Calculated properties

bare Ru(0001), bis(ethylcyclopentadienyl)ruthenium adsorbed on a full inhibitor layer of octylphosphonic acid (bound by OctPO3H2 → PC8H18O3* + ½ H2; 5.7 per nm²), 1.57 nm² cell | rev-vdW-DF2//r2SCAN+rVV10 (remark: not checked against measurements; includes a rearrangement of the surface) | molecular adsorption energy (negative if bound) -0.46 eV
amorphous Al2O3 with 7.2 OH per nm², bis(acetylacetonato)dioxomolybdenum adsorbed, 2.22 nm² cell | rev-vdW-DF2//r2SCAN+rVV10 (remark: not checked against measurements; includes a surface proton's move; one patch of a glass that a learned potential made; the slab has a lower form) | molecular adsorption energy (negative if bound) -1.88 eV